Simulation summary

When rhombohedral KNbO3 is calculated with hybrid DFT (HSE06), the computed band gap is 3.67 eV.